| crystal | space group | case | functional | result |
|---|---|---|---|---|
| TaZrK2O6 | No. 225 | neutral v_Zr, periodic cell with 40 atoms | DFT (r2SCAN) | density of states within about 0.4 eV of the Fermi energy 0.761 states/eV per atom |
| Pt2Co | No. 141 | - | hybrid DFT (HSE06) | magnetization M 0.91 μB/atom |